Computed values

| Crystal | Space group | Functional | Remark | Formation energy from the elements [eV per atom] | experiment |
|---|---|---|---|---|---|
| Ag1 Al4 Au3 O8 | R-3m | r2SCAN | - | -2.12 | - |
| Fe2 N1 | P-31m | SCAN | doubtful: it includes the strain energy of another functional's geometry | 0.03 | Fe2 N1 (orthorhombic, Pbcn): formation enthalpy -3.8 kJ/mol (298 K) |
| inverse Heusler Mn2CoSi | F-43m | PBEsol | - | -0.42 | - |
| O2 Pb2 Se2 Zr1 | I4/mmm | SevenNet-0 (machine-learned potential) | - | -1.53 | - |
| Cs2 Se3 Sn1 Te1 Zn1 | Cm | MACE-MPA-0 (machine-learned potential) | - | -0.78 | - |
| Sc5FeAg4 | P4/mmm | r2SCAN | doubtful: it includes the strain energy of another functional's geometry | -0.20 | - |
| Hf6HgBi2 | P-62m | PBEsol | - | -0.15 | - |
| N1 Na9 Te3 | Pm-3m | PBEsol | - | -0.55 | - |